When a neutral Co vacancy in Sr2CoAuN (P4/mmm) (30-atom cell, from the pure elements) is calculated with DFT-PBEsol, the formation energy is 2.09 eV.
When the (11-20) surface plane of TiNbMo₄Ru₂ (No. 166) (11.0 Å film) is calculated with DFT-HSE06, the density of states within about 0.2 eV of the Fermi level is 0.770 states/eV per atom.
We ran DFT-HSE06 on Zr5ScNbRh5 (P1) (far pair) and found that its density of states within about 0.4 eV of the Fermi level is 0.490 states/eV per atom.
We ran DFT-r2SCAN on a N_O center (site 2 of 2) in Mg₅VO₆ (No. 12) (1 in 18) (remark: doubtful) and found that its calculated widest gap near the Fermi level is 1.597 eV.
When a neutral V_Zr center (site 1 of 7) in Zr₇C₃N₄ (No. 8) (42-atom cell) is calculated with r²SCAN+D3(BJ), the density of states within about 0.4 eV of the Fermi level is 0.235 states/eV per atom.
When the (101) surface plane of Ba₅Mg₄In₄ (No. 12) (4.7 Å film) is calculated with DFT-HSE06, the calculated band gap is 0.00 eV.
We ran DFT-HSE06 on the (100) surface plane of Ta₂InSe₂S₂ (No. 44) (6.8 Å film) and found that its electron affinity is 4.40 eV.
When Ta substituting for Pt in CoPt3 (Pm-3m) (1 in 24) is calculated with DFT-HSE06, the density of states within about 0.4 eV of the Fermi level is 0.470 states/eV per atom, the spin polarisation near the Fermi level is -5.65 % and the largest spin moment on one atom is 2.516 μB.
We ran DFT-HSE06 on the (11-20) surface plane of HfAuIn (No. 187) (11.7 Å film) (remark: doubtful: it includes the strain energy of another functional's geometry) and found that its surface energy is 1.33 J/m².
We ran DFT-HSE06 on MgLaNO (No. 26) and found that its calculated widest gap near the Fermi level is 2.019 eV and its calculated gap between filled and empty levels is 2.019 eV.
When a neutral V_Ag center (site 1 of 2) in BaAg₂GeSSe₃ (No. 1) (32-atom cell, from the pure elements) is calculated with mBEEF (remark: doubtful: it includes the strain energy of another functional's geometry), the formation energy is 0.28 eV.
When a neutral Ta_Mo center (next to 8 Mo) in Ta₃Mo₅ (No. 229) (32-atom cell) is calculated with optB88-vdW, the density of states within about 0.4 eV of the Fermi level is 0.592 states/eV per atom.
When a Zr_Ca center in CaCuO₂ (No. 123) (1 in 8) is calculated with DFT-r2SCAN (remark: doubtful), the substitution energy is -1.77 eV.
We ran DFT-HSE06 on a thin (101)-oriented layer of RbIF (about 8 Å thick (on the ordered crystal's own axes), with Cs for the outermost Rb) and found that its ionization energy is 4.85 eV.
When a neutral V_Rh center (site 2 of 2) in CrMnRh₆ (No. 187) (24-atom cell, from the pure elements) is calculated with DFT-r2SCAN, the formation energy is 1.70 eV.
When a neutral Sb_I center in antimony telluride iodide (SbTeI) (No. 12) (36-atom cell, from the pure elements) is calculated with HSE06+D3(BJ) (remark: doubtful: it includes the strain energy of another functional's geometry), the formation energy is 2.71 eV.
We ran DFT-PBEsol on CaRhCoP₂ (No. 119) and found that its lattice constant a is 3.890 Å, its lattice constant c is 9.553 Å, its density is 6.062 g/cm³, its mean distance to the nearest neighbour is 2.440 Å and its shortest distance between two atoms is 2.304 Å.
When the (110) surface plane of Zr₅RuCo₄ (No. 123) (4.5 Å film) is calculated with DFT-HSE06 (remark: doubtful), the spin polarisation near the Fermi level is -25.37 %.
We ran SevenNet-0 (machine-learned potential) on a neutral Hᵢ center in Ca₆InO₈ (No. 225) (30-atom cell, from the pure elements) and found that its formation energy is -2.46 eV.
When Ni₃Ge₂ (No. 166) is calculated with DFT (LDA) (remark: doubtful: it includes the strain energy of another functional's geometry), the formation energy is -0.30 eV per atom.
When Sn₃Te (No. 123) is calculated with DFT-r2SCAN, the density of states within about 0.4 eV of the Fermi level is 0.411 states/eV per atom.
We ran vdW-DF2 on VMnCoPt (No. 2) (remark: doubtful) and found that its magnetic moment is 0.65 μB per atom.
We ran r²SCAN+rVV10 on Sc₂PbHfO₆ (No. 146) and found that its calculated widest gap near the Fermi level is 3.541 eV and its calculated gap between filled and empty levels is 3.541 eV.
When a neutral V_Rh center (site 1 of 3) in Y₄Rh₃Pd (No. 123) (32-atom cell, from the pure elements) is calculated with DFT-PBEsol, the formation energy is 1.55 eV.
We ran MACE-MPA-0 (machine-learned potential) on a neutral Arᵢ center in trilithium arsenide (Li₃As) (No. 194) (24-atom cell, As-rich) (remark: doubtful) and found that its formation energy is 0.87 eV.
We ran DFT-PBEsol on the (001) surface of Ti2IrO5 (C2/m) (9.7 Å film) and found that its surface energy is 1.44 J/m².
We ran DFT-PBEsol on an In_Ni center in NiTl₂OsO₆ (No. 225) (1 in 4) (remark: not the ground state; doubtful) and found that its substitution energy is -2.22 eV.
When MgGa₂Te₄ (No. 121) is calculated with DFT-HSE06, the calculated band gap is 1.36 eV.
When the (010) surface of Cu2SnTe3 (Imm2) (19.3 Å film) is calculated with MS-B86bl (remark: doubtful: it includes the strain energy of another functional's geometry), the surface energy is 0.20 J/m².
We ran r²SCAN+D3(BJ) on a neutral Cdᵢ center in ordered Cd₀.₂₅Zn₀.₇₅S₀.₅Te₀.₅ (No. 6) (32-atom cell, from the pure elements) and found that its formation energy is 2.53 eV.
When a Ga_Co center (site 1 of 2) in Sc₄FeCo₃ (No. 139) (1 in 12) is calculated with AM05 (remark: doubtful: it includes the strain energy of another functional's geometry), the substitution energy is -0.38 eV.
When the (010) surface of PuOsB4 (Cmmm) (4.7 Å film) is calculated with optPBE-vdW (remark: not the ground state), the magnetic moment is 0.66 μB per atom.